Formula  Space group  Theory  Remark  Mean electronic relative permittivity  Long-wavelength refractive index (mean over directions)
Mg3Hf2TiIr3Al3  Imm2  GGA-PBEsol  doubtful  19.19  4.381